DFT results

PBEsol predicts that Zr4In2N in I4_1/amd, No. 141 has an atomic volume of 19.0 Å^3/atom.

r²SCAN predicts that Sb3O4F in P2/c, No. 13 has an atomic volume of 16.5 Å^3/atom.

r²SCAN gives LaCoNiAs2 in P4/nmm an atomic volume of 16.8 Å^3/atom.

r2SCAN+rVV10 predicts that CdSb2 in P-3m1, No. 164 has an atomic volume of 27.7 Å^3/atom.

r2SCAN+rVV10 gives AgGa3As2Se2 in P-4m2 an atomic volume of 23.5 Å^3/atom.

r²SCAN predicts that Sr4PdCu3 in P-6m2, No. 187 has an atomic volume of 31.8 Å^3/atom.

r²SCAN gives Sr2CuGa in R3m, No. 160 an atomic volume of 33.4 Å^3/atom.

r²SCAN gives Cu2InGaTe4 in I-4 an atomic volume of 28.8 Å^3/atom.